## 2H-YCuO2 in P63/mmc
r2SCAN results
density: 5.00 g/cm³
energy above competing phases: 20 meV/atom
cohesive energy: 6.01 eV/atom

## orthorhombic Sr₃AlO₄F in Pnma, No. 62
r2SCAN+rVV10 results
density: 4.77 g/cm³
energy above competing phases: 21 meV/atom
cohesive energy: 5.81 eV/atom

## Cu2Si2O5 in Aea2
r2SCAN+U+rVV10 results
density: 3.61 g/cm³
energy above competing phases: 89 meV/atom

## monoclinic Li₃₁MnO₈SeCl₁₅ in Cm, No. 8
r2SCAN results
density: 2.23 g/cm³
energy above competing phases: 31 meV/atom
cohesive energy: 3.70 eV/atom